With DFT-r2SCAN, we obtain for the P-Mg pair (P_{Si}–Mg_{Si}) in α-quartz SiO2 (net magnetization 1 μB (q = 0), 0 μB (q = -1)) a configuration-coordinate difference ΔQ between the q = 0 and q = -1 equilibrium geometries of 1.92 amu^½ Å and a peak atomic displacement for the 0/-1 charge-state pair of 0.14 Å. With rev-vdW-DF2, we obtain for an ordered monolayer of the carboxylic acid C12H24O3 (R-COOH → RCOO* + ½ H2, R = 11-hydroxyundecyl) on adsorbate-free Au(111) surface (packing density 3.92 molecules/nm², 2 per supercell) (remark: this kind of calculation missed its lab check; such tilts were far too large; without the herringbone reconstruction) an avg. tail tilt vs. surface normal of 50 degrees.